{"compound": "wurtzite AlN", "space_group": "P63mc", "system": "Hf on Al's site next to interstitial H, charge +1, spin 1/2, about Cs symmetry, nucleus: N with 4 Al at 1.89 to 1.90 Å, 2.29 Å from the atom with the most spin", "method": "hybrid DFT (HSE06)", "remark": "this charge is never the stable one", "isotropic hyperfine parameter A_iso of ¹⁴N [MHz]": 8.29, "nitrogen-14 anisotropic hyperfine parameter (A∥ − a)/2 [MHz]": 3.59, "e²Qq/h (¹⁴N) [MHz]": -0.10, "η": 0.05, "∫(ρ↑ − ρ↓) dV over the atom's Voronoi cell [electrons]": 0.065, "integrated s spin density inside the atomic PAW sphere [electrons]": 0.004}